We ran r2SCAN+D4 on the α-GaGeTe(0001) surface and found that its ionization potential (IP) is 5.2 eV.
We ran r2SCAN+rVV10 on the ZnCd6Sb2Te4(10-6) surface in C2/c, no. 15 and found that its ionization potential (IP) is 5.0 eV.
We ran DFT-r2SCAN on the CrZn3N4(010) surface in Pmn21, no. 31 (no spin) and found that its ionization potential (IP) is 5.2 eV.
When the chalcopyrite BeSiAs2(110) surface is calculated with DFT-r2SCAN, the ionization potential (IP) is 5.5 eV.
We ran DFT-r2SCAN on the V2TiMgO8(11-2) surface in C2/m, no. 12 and found that its ionization potential (IP) is 7.7 eV.
We ran DFT-r2SCAN on the (11-20) surface of Ba2CaB2N4 in R-3m and found that its ionization potential (IP) is 3.5 eV.
When the Al3InN4(102) surface in I-42m, no. 121 is calculated with DFT-r2SCAN, the ionization potential (IP) is 5.5 eV.
We ran r2SCAN+rVV10 on the YCaSi2Te6(1-10) surface in P-1, no. 2 and found that its ionization potential (IP) is 5.5 eV.